Simulation summary

ZrBeSiO5 [P21/c] by r2SCAN meta-GGA -> r2SCAN electronic dielectric constant 3.73
MnFeZr2O5N [P31m] by r2SCAN+U -> highest magnetic moment on any atom 4.05 Bohr magnetons, magnetisation μ_0M 0.00 T, ferromagnetic stabilization energy relative to the lowest competing magnetic order -187 meV per magnetic atom